crystal; space group; system; method; remark; result
beta-mercury sulfide; F-43m; [110] axis strained uniaxially by +3.6%; AM05; -; "strain energy per atom 4.577 meV atom⁻¹; longitudinal stress in uniaxial tension (+) or compression (−) 1.593 GPa"
tetragonal Ti4Mn3Rh; P4/mmm; [110] axis strained uniaxially by -1.5%; r2SCAN; -; "strain energy per atom 1.989 meV atom⁻¹; longitudinal stress in uniaxial tension (+) or compression (−) -2.922 GPa"
rhombohedral Mg4RhPd2Ag; R-3m; +2% isotropic strain within the (0001) plane; PET-OMat-S (machine-learned potential); -; "strain energy per atom 7.139 meV atom⁻¹; average in-plane normal stress (+ tensile, − compressive) 3.394 GPa"
orthorhombic Ag5Al4; Immm; -1.2% isotropic strain within the (010) plane; EAM (force field); -; "strain energy per atom 2.372 meV atom⁻¹; average in-plane normal stress (+ tensile, − compressive) -1.923 GPa"
TaMo15; Pm-3m; +1.5% biaxial strain in the (001) plane; EAM (force field); -; "strain energy per atom 10.45 meV atom⁻¹; average in-plane normal stress (+ tensile, − compressive) 6.977 GPa"
La2CoAg; P21/m; +1.5% uniaxial strain along [010]; PET-OMat-S (machine-learned potential); doubtful: it relaxed to a cell whose proportions differ from the given one's by over 8%; "strain energy per atom 0.125 meV atom⁻¹; longitudinal stress in uniaxial tension (+) or compression (−) 0.077 GPa"
B1 cadmium sulfide; -; +3.6% (111) biaxial strain, out-of-plane dimension fixed; SCAN+rVV10; -; "strain energy per atom 29.35 meV atom⁻¹; average in-plane normal stress (+ tensile, − compressive) 6.202 GPa"
hexagonal molybdenum phosphide; P63/mmc; -1% isotropic strain within the (0001) plane; PET-OMat-S (machine-learned potential); -; "strain energy per atom 2.170 meV atom⁻¹; average in-plane normal stress (+ tensile, − compressive) -2.318 GPa"
trigonal In2AlN2As; P3m1; -2% isotropic strain within the (0001) plane; PBEsol; doubtful; strain energy per atom 8.326 meV atom⁻¹
Fe5Ge2; Ibam; -1% biaxial strain in the (001) plane; SevenNet-0 (machine-learned potential); -; "strain energy per atom 1.122 meV atom⁻¹; average in-plane normal stress (+ tensile, − compressive) -1.407 GPa"
Co3CuNi4; Cm; +3% biaxial strain in the (001) plane, other dimensions held; MACE-MPA-0 (machine-learned potential); -; "strain energy per atom 27.12 meV atom⁻¹; average in-plane normal stress (+ tensile, − compressive) 12.02 GPa"
Li6PO5I; F-43m; +1% biaxial strain in the (001) plane; r2SCAN; -; "strain energy per atom 0.496 meV atom⁻¹; average in-plane normal stress (+ tensile, − compressive) 1.304 GPa"